gaseous TeF4, name: tellurium tetrafluoride / r²SCAN-D4//ωB97X-D3(BJ) (remark: this method's mean absolute error is over its lab check's limit) / EA (adiabatic): 2.12 eV
hydroxyl-covered monoclinic HfO$_2$(-111) with OH densities of 2.3 nm⁻² (terminal) and 2.3 nm⁻² (bridging), C atom (bonded to H, N and C) of intact adsorbed pyrrole, adsorbed at an areal density of 0.76/nm² / r²SCAN ΔSCF on r²SCAN+rVV10 geometries (remark: its lab check passed, but had no case like this) / C 1s BE (vs. E$_{vac}$ of the adsorbate-free surface, one-point calibration to experiment): 290.32 eV